When the gas-phase dissociative electron attachment e⁻ + ReBr4 → ReBr3⁻ + Br is calculated with PBE0-D3(BJ)//ωB97X-D3(BJ) (remark: not checked against measurements), the thermodynamic threshold energy at 0 K is 0.25 eV.
When diffusion of interstitial copper in TiB2 (titanium diboride) in P6/mmm is calculated with DFT-r2SCAN (remark: not checked against measurements), the migration barrier within the (001) plane is 1.01 eV, the 3D migration barrier is 1.83 eV, the true interstitial energy above the ground-state configuration on a host lattice site is 0.63 eV and the interstitial migration energy E_m along a path that never takes a substitutional site is 0.38 eV.
When the reaction Mo((CH3)3CN)2(N(CH3)2)2* → Mo(CH3C(CH2)(CH3)N)((CH3)3CN)(N(CH3)2)2* + H* on Mo(110) precovered with 2.3 (CH3)3CN per nm² (lateral cell area: 1.75 nm²) is calculated with optB88-vdW//rev-vdW-DF2 (remark: the same calculation in rev-vdW-DF2 missed its lab check on clean surfaces' barriers), the transition-state energy relative to the adsorbed reactant is 0.63 eV, the transition-state energy relative to the gas-phase reactant is -1.09 eV and the coverage-induced shift of the transition-state energy from its clean-surface value, both relative to the gas phase is 2.73 eV.
When the dissociation step *C2H5 → *CH3 + *CH2 on the (10-15) facet of Ru is calculated with optB88-vdW//rev-vdW-DF2 (remark: the same calculation in rev-vdW-DF2 missed its lab check), the transition-state energy relative to the adsorbed reactant is 0.98 eV.
We ran DFT-PBEsol on rock-salt-structured MgO with Mg-site Ba substitution (4 in 16 f.u.) (single stress-free SQS cell, P1) (remark: not checked against measurements; the rock-salt cell is probably only metastable; the rock-salt cell is partly reconstructed) and found that its lowest zone-centre optical mode frequency (32-atom cell, LO–TO splitting neglected) is 54 cm-1 and its highest Γ-point optical phonon frequency (32-atom cell, without LO-TO splitting) is 636 cm-1.
We ran rev-vdW-DF2 on CH2C adsorbed on W(110) and found that its net adsorbate charge (Bader partitioning of the electron density) is -1.18 e, its work function change upon adsorption at one adsorbate per 1.14 nm² is -0.18 eV and its highest unscaled harmonic adsorbate frequency ω_max is 2972 cm-1.
When the Σ5(670)/(9-20)[001] asymmetric tilt GB in fcc Al is calculated with DFT-r2SCAN, the r_void,max (void center to nearest nucleus) is 2.32 angstrom.
We ran rev-vdW-DF2//r2SCAN+rVV10 on the reaction Mo(CO)6 → Mo(CO)5* + CO at a full inhibitor layer of benzotriazole (bound by benzotriazole + NH2* → C6H4N3* + NH3; 3.4 per nm²), less one molecule per cell, on amorphous Si3N4 with 4.3×10¹⁴ cm⁻² NH2 and 4.3×10¹⁴ cm⁻² NH (slab cell with a surface area of 1.16 nm²) (remark: not checked against measurements; its edge-sharing tetrahedra may be unusually reactive; one patch of a glass that a learned potential made; the slab has a lower form) and found that its transition-state level, with the zero of energy at the separated reactants is 1.09 eV, its reaction barrier from the adsorbed state is 1.63 eV, its TS energy on the inhibited surface relative to that on the uninhibited surface, each at its best site is 0.43 eV, its energy change of reaction from isolated reactants to adsorbed products is 0.81 eV and its overall energy change of reaction from isolated reactants to isolated products is 0.43 eV.
When thermal atomic layer deposition of rhodium on Rh(111) by sequential exposure to CpRh(CO)2, O2 and NH3 (doses: 10 Pa for 2 s then 100 Pa for 10 s then 100 Pa for 10 s, with 5 s purges) is calculated with a mean-field microkinetic model on rev-vdW-DF2 (worse than guessing on published processes) (remark: this model missed its lab check; the model has no sink for the precursor's carbon, so any that stays limits growth; no sign that the precursor is stable; the precursor may go on decomposing, so the real window may end far lower; the film may be impure), the maximum ALD window temperature in a 50–400 °C scan is 400 °C.
We ran r2SCAN+rVV10 on the reaction Si-O + H2O → Si-OH + H-O of one molecule with one Si-O bond in amorphous Si4O5N2 (at one 1.61 Å bond picked as typical, with the attacked Si bonded to 3 O and 1 N, and the leaving O to 2 Si at an angle of 149° to the bond, with the molecule beside it, before it reacts) (remark: a learned potential made the glass) and found that its net Bader charge of the silicon atom under attack is 3.23 e, its leaving O Bader charge is -1.64 e, its q_Bader(O of the molecule) is -1.30 e and its net atomic charge of the transferred H from Bader analysis is 0.62 e.
We ran r2SCAN + T-matrix and Boltzmann transport on Zr_In in InP (indium monophosphide) (defects of charge +1, ignoring scattering from mobile carriers) (remark: this method missed its lab check on dopants that give free carriers; the defect's scattering is probably a little low) and found that its threshold defect concentration (10% decrease in lattice thermal conductivity κ_lat, 300 K) is 6.1e+18 cm^-3 and its threshold defect concentration (50% decrease in lattice thermal conductivity κ_lat, 300 K) is 8.7e+19 cm^-3.
We ran DFT-PBEsol on interstitial C at the Σ3 (112)[1-10] symmetric tilt grain boundary in L12 Al3Sc (one solute per 1.64 nm² of boundary area) (remark: not checked against measurements; the cut leaves faces that lie above the crystal's plain ones) and found that its free-surface minus interface segregation energy per solute atom (Rice-Wang, negative = embrittling), with the most stable site on either fracture surface is -0.32 eV.
When a Zn atom (bonded to 4 O; 3.25 Å from the defect) at interstitial H (charge -1; as a hydroxyl; nearest metals Ga at 2.3 Å, Zn at 2.6 Å, Ga at 2.7 Å, Zn at 2.9 Å and Zn at 3.3 Å) in a-In–Ga–Zn–O with cation ratio In:Ga:Zn = 1:3:2 is calculated with HSE06 on r2SCAN geometries (remark: such values missed their lab check; a learned potential made the glass; metals trap two of the electrons, and in HSE06 such forms are almost never as stable as charge +1), the ⁶⁷Zn C_Q is 40.7 MHz.
When O_As in GaAs (gallium monoarsenide) (neutral, off-center O, 1 unpaired electron, defect concentration 1×10²⁰ cm⁻³) is calculated with HSE06 (partly with r2SCAN force constants) + T-matrix and Boltzmann transport (remark: the same calculation in r2SCAN missed its lab check; leaves out scattering by the defect's spin or reorientation), the phonon heat conductivity at a temperature of 200 K is 29.7 W/(m·K), the phonon heat conductivity at a temperature of 400 K is 17.8 W/(m·K) and the phonon heat conductivity at a temperature of 600 K is 12.9 W/(m·K).
We ran RPBE + transition-state theory with a kT/h prefactor on a Ge dangling bond (backed by two Si and one Ge) near the interface of SiO2 on relaxed Si0.5Ge0.5(001) (0.5 Å into the Si0.5Ge0.5 from interface 2, total charge 0, reaction: Ge• + H2 → Ge-H + H) (remark: one path at one site in one model; the released atom ends up bonded, not free; more than one step, with one saddle converged; the same calculation in HSE06 missed its lab check) and found that its order of magnitude, log10(k/s⁻¹), of the forward rate with zero-point vibrational energy correction at 125 °C is -8.2 and its order of magnitude, log10(k/s⁻¹), of the forward rate with zero-point vibrational energy correction at 400 °C is 0.7.
We ran LAK on r2SCAN geometries on an O atom (bonded to 1 In, 1 Ga and 1 Zn; 2.20 Å from the defect) at interstitial H (charge -1; as a hydroxyl; nearest metals Ga at 2.5 Å, Ga at 2.5 Å, Ga at 2.8 Å, Ga at 2.9 Å and In at 3.0 Å) in amorphous InGaZnO4 (remark: such values missed their lab check; a learned potential made the glass; metals trap two of the electrons, and in HSE06 such forms are almost never as stable as charge +1; includes a lasting rearrangement of the glass) and found that its C_Q(¹⁷O) is 2.86 MHz.